Simulation summary

[r²SCAN] Fe₄TaHf₃ (No. 123): average volume per atom = 15.1 Å^3/atom
[LDA] Li7Al (P-1): average volume per atom = 17.2 Å^3/atom
[GGA-PBEsol] InPd₇ (No. 139), -1.5% uniaxial strain along [001]: average volume per atom = 15.0 Å^3/atom
[SevenNet-l3i5 (machine-learned potential)] PdCo (No. 166): average volume per atom = 13.5 Å^3/atom